- Bi2InSc3O4 [Amm2, orthorhombic]: r²SCAN mean distance from In to its 4 nearest neighbours 2.271 Å
- InAl3Sc2Te8 [C2/m, monoclinic]: r²SCAN mean distance from In to its 4 nearest neighbours 3.011 Å, mean distance from Al to its 4 nearest neighbours 2.731 Å
- InAl2PdRh2Zr3 [Amm2, orthorhombic]: r²SCAN mean distance from In to its 4 nearest neighbours 2.766 Å
- In3AlB4Sb6As2 [Cm, monoclinic]: r²SCAN+rVV10 mean distance from In to its 4 nearest neighbours 2.654 Å, mean distance from Al to its 4 nearest neighbours 2.602 Å